Calculated properties

At the GGA-PBEsol level, a (110)-oriented tetragonal Mn2Au3Al surface (No. 99) (7.1 Å slab) shows a surface energy σ of 1.05 J/m².
According to OFR2, tetragonal Zr5NbAu2 (No. 115) has a formation energy from the elements of -0.34 eV atom⁻¹.
At the GFN1-xTB (tight binding) level, Ge3Si3C2 (Pm) shows a N(E) within ~0.4 eV of E_F of 0.206 states/eV per atom.
At the TM level, orthorhombic CaMgAuIn (No. 36) shows a N(E) within ~0.2 eV of E_F of 0.430 states/eV per atom.
At the GGA-PBEsol level, a (110)-oriented film of HfPd2Sn (approximately 9 Å thick, with Zr on the outermost Hf sites) shows a work function Φ of 4.12 eV.
At the r²SCAN level, Pd_Ni (site 2 of 3) in rhombohedral Ba6Ni5O15 (No. 155) (substitution level 1/5) shows a net spin magnetic moment per cell of 2 μB and a maximum local spin moment of 1.618 μB.
According to HSE, a (100)-oriented film of Pd2Au6Al (about 14 Å thick, orientation given in the ordered crystal's axes, with platinum in place of the outermost gold) has a N(E) within ~0.2 eV of E_F of 0.294 states/eV per atom.
According to r²SCAN, alpha-magnesium sesquicarbide has a V/N of 12.5 A^3/atom.